DFT results

(100) Ni2CoTiSi2 surface (P21/m), slab thickness = 11.4 Å / mBEEF (remark: doubtful: it includes the strain energy of another functional's geometry) / surface formation energy: 1.97 J m-2
(010) Sn3ScMg2 surface (Cmmm), slab thickness = 14.3 Å / r2SCAN meta-GGA / surface formation energy: 0.45 J m-2
Pd8InAl2 (C2/m), (100) surface, 19.3 Å film / r2SCAN+D3(BJ) (remark: doubtful: it includes the strain energy of another functional's geometry) / surface formation energy: 2.15 J m-2
(010) Ga2InAs2Sb surface (Cm), slab thickness = 6.3 Å / DFT (PBEsol) / surface formation energy: 0.60 J m-2
(010) CdPt2Ca2 surface (Immm), slab thickness = 11.6 Å / DFT (PBEsol) / surface formation energy: 1.16 J m-2
(100) PdRh2La2 surface (P4/mbm), slab thickness = 11.0 Å / HSE06 hybrid DFT (remark: doubtful: it includes the strain energy of another functional's geometry) / surface formation energy: 1.01 J m-2
(11-20) AgRh2Sr6 surface (P-31m), slab thickness = 3.7 Å / DFT (PBEsol) / surface formation energy: 0.64 J m-2
(101) Pb2Lu surface (I4/mmm), slab thickness = 14.5 Å / HSE06 hybrid DFT (remark: doubtful: it includes the strain energy of another functional's geometry) / surface formation energy: 0.58 J m-2
Cs2SrPb2Se4 (C2/m), (010) surface, 8.6 Å film / r2SCAN meta-GGA / surface formation energy: 0.37 J m-2
(100) GaZn2Hf2 surface (P4/mbm), slab thickness = 9.6 Å / r2SCAN meta-GGA / surface formation energy: 1.83 J m-2
(001) La4SrSe5 surface (I4/mmm), slab thickness = 15.1 Å / vdW-DF3-opt1 (remark: doubtful: it includes the strain energy of another functional's geometry) / surface formation energy: 0.69 J m-2
(010) MgSe2 surface (C2/m), slab thickness = 8.9 Å / DFT (PBEsol) / surface formation energy: 0.49 J m-2
(100) Ag2BaSiS2Te2 surface (C2), slab thickness = 10.7 Å / DFT (PBEsol) / surface formation energy: 0.22 J m-2
(100) WYN3 surface (Ama2), slab thickness = 3.7 Å / r2SCAN meta-GGA / surface formation energy: 1.29 J m-2
(100) Cr3Mo4 surface (I4/mmm), slab thickness = 6.0 Å / DFT-LDA (remark: doubtful: it includes the strain energy of another functional's geometry) / surface formation energy: 3.61 J m-2
(10-11) Ga2InLa4 surface (R-3m), slab thickness = 13.4 Å / r2SCAN meta-GGA / surface formation energy: 0.85 J m-2
(11-20) Al3AgNi surface (R3m), slab thickness = 8.5 Å / rev-vdW-DF2 (remark: doubtful: it includes the strain energy of another functional's geometry) / surface formation energy: 1.26 J m-2
(010) AuLaSrSTe2 surface (Cmcm), slab thickness = 7.2 Å / DFT (PBEsol) / surface formation energy: 0.57 J m-2
(11-20) Sc4C2SSe surface (P-6m2), slab thickness = 3.4 Å / r2SCAN meta-GGA / surface formation energy: 1.22 J m-2
(0001) Au2Pt7 surface (P-31m), slab thickness = 20.6 Å / r2SCAN meta-GGA / surface formation energy: 1.56 J m-2
(001) PtPdAs4 surface (P21/c), slab thickness = 12.0 Å / DFT (PBEsol) / surface formation energy: 1.12 J m-2
(010) HgAg2SiSe3Te surface (Cm), slab thickness = 8.3 Å / HSE06 hybrid DFT / surface formation energy: 0.20 J m-2
(101) CaBaAsF surface (P4/nmm), slab thickness = 8.4 Å / HSE06 hybrid DFT (remark: doubtful: the cells may differ in a second way, such as a distortion that only some of them made, so their differences needn't come from the stated change) / surface formation energy: 0.36 J m-2
Y3Ni2Si2 (Immm), (100) surface, 8.0 Å film / r2SCAN meta-GGA / surface formation energy: 1.60 J m-2